Q: What does HISS give for O_i in quartz (silicon dioxide) [No. 154] (spin magnetic moments of 1 and 0 μB in charge states +1 and 0, respectively, metastable in charge state +1)?
A: The mass-weighted displacement ΔQ between charge states +1 and 0 is 2.92 amu^½ Å and the largest atomic displacement between the +1 and 0 charge states is 0.35 Å.

Q: What does optB88-vdW on rev-vdW-DF2 geometries give for an ordered monolayer of the carboxylic acid C12H24O2 (R-COOH → RCOO* + ½ H2, R = undecyl) on clean Cu(111) (5.21 × 10¹⁴ molecules/cm², 2 per cell) (remark: not checked against measurements; noisy by about 0.05 eV)?
A: The substrate workfunction (WF) before SAM deposition is 5.09 eV.

Task: estimate the HSE06 (relaxed in HSE06) result for fluorine incorporated in place of oxygen in an amorphous Ga-Zn-O network (Ga-to-Zn ratio of 2 to 1) (on a host O site, original nearest neighbours Ga (1.85 Å), Ga (2.03 Å), Zn (2.12 Å) and Zn (2.15 Å)) (remark: a learned potential made the glass; not checked against measurements; one site in one model; includes a lasting rearrangement of the glass).
Answer: transition level (-1/+1) below Ec -0.49 eV

Q: What does r²SCAN+rVV10 give for wurtzite AlN with an Y cation site fraction of 8.33% and every dopant column along c fully occupied (Al44Y4N48 cell relaxed to zero stress, spatially uniform P reversal passing through the layered hexagonal configuration)?
A: The c-axis spontaneous polarization, half the polarization change on switching is 127.7 μC cm⁻², the mean anion displacement between the two polarization states, relative to the cations is 1.169 Å and the effective charge of an anion over its travel is -2.97 e.

Q: What does ωB97X-D3(BJ) give for the gas-phase abstraction Rh(C2H4)2(acac) + H → Rh(CH3C(O)CHC(CH2)O)(C2H4)2 + H2 (acac: acetylacetonate)?
A: The reacting C-H bond length in reactant 1 is 1.10 Å, the C–H Mayer bond order in the first reactant (reacting bond) is 0.96, the first reactant's Hirshfeld charge on rhodium is 0.36 e and the C Hirshfeld charge (reaction site, first reactant) is -0.12 e.

Q: What does B2GP-PLYP-D3(BJ)//ωB97X-D3(BJ) give for gaseous Fe(dmbd) (name: (2,3-dimethylbutadiene)iron) (remark: the triplet is spin-contaminated, so the true gap may differ much)?
A: The E(triplet) − E(quintet) is 0.27 eV.

Task: estimate the r²SCAN-D4//ωB97X-D3(BJ) result for gas-phase negative ion formation via e⁻ + CuClBr → CuCl + Br⁻ (remark: not checked against measurements; the double hybrid and the other functionals disagree).
Answer: Eth (thermochemical, 0 K) -0.54 eV

Q: What does ωB97M-V/SMD//B3LYP-D4 give for the aqueous-phase oxidation of Si(SiH3)2(OH)-SiH3 (a model cluster for silicon) by HO2⁻ at the Si-Si bond (multistep oxidation in 1 M etchant with 6 extra explicit solvent waters) (remark: this method missed its lab check)?
A: The reactant-complex free energy at 25 °C, referenced to the free reactants is -10.7 kJ mol⁻¹, the ΔG of TS1 for Si-O bond formation at 25 °C with respect to the separate reactants is 22.5 kJ mol⁻¹, the free energy of the adduct intermediate relative to the isolated reactants at 25 °C is 3.4 kJ mol⁻¹, the relative Gibbs energy of TS2 at 25 °C (forming Si-O, breaking Si-Si and O-O, transferring H, separated reactants = 0) is 15.5 kJ mol⁻¹ and the G(product complex) − G(separated reactants) at 25 °C is -527.7 kJ mol⁻¹.